{"compound": "clean (111) facet of Cu", "system": "reaction Hf(NMe2)4 → Hf(NMe2)3* + NMe2* (Hf(NMe2)4 = tetrakis(dimethylamido)hafnium) at a full inhibitor layer of octylphosphonic acid (bound by OctPO3H2 → PC8H18O3* + ½ H2; 5.4 per nm²), slab cell with a surface area of 1.48 nm²", "method": "optB88-vdW//r2SCAN+rVV10", "remark": "not checked against measurements; a surface atom is drawn up, over an unknown barrier; from a constrained structure, not a true saddle; its electronic state is in doubt; the inhibitors move aside, over an unknown barrier", "ΔE_TS (vs. separated reactants) [eV]": 3.59, "E_a from the adsorbed state [eV]": 4.34}
{"compound": "clean (110) facet of Mo", "system": "reaction Mo(cht)(CO)3 → Mo(cht)(CO)2* + CO* (Mo(cht)(CO)3 = tricarbonyl(cycloheptatriene)molybdenum) at a full inhibitor layer of acetic acid (bound by AcOH → C2H3O* + O* + ½ H2; 3.9 per nm²), less one molecule per cell,, slab cell with a surface area of 1.54 nm²", "method": "rev-vdW-DF2//r2SCAN+rVV10", "remark": "not checked against measurements; a higher saddle may lie on the way", "ΔE_TS (vs. separated reactants) [eV]": -1.19, "E_a from the adsorbed state [eV]": 0.30, "change in transition-state energy due to the inhibitor (inhibited − uninhibited, most favorable site on each) [eV]": 3.75}